Calculated properties

SiH2(NHtBu)2 adsorbed on bare monoclinic ZrO2(-111), molecularly adsorbed at 0.75 per nm²; r2SCAN+rVV10; shortest N-Zr bond length between adsorbate and surface 2.46 angstrom; shortest H-Zr bond length between adsorbate and surface 2.09 angstrom; shortest Si-O bond length between adsorbate and surface 1.73 angstrom; shortest H-bond distance r(H···O), adsorbate N-H donor 2.27 angstrom; largest adsorption-induced change in Si-H bond length 0.192 angstrom; largest adsorption-induced change in Si-N bond length 0.136 angstrom